First-principles data

Q: What does GGA-PBEsol give for SrPtS2O in Cmcm (remark: without LO-TO splitting)?
A: The highest phonon wavenumber at q = 0 (without LO–TO splitting) is 544 1/cm.

Q: What does vdW-DF2 give for Ge5Si5Sn4 in R3m (-1% biaxial strain in the (0001) plane)?
A: The calculated electronic band gap is 0.00 eV.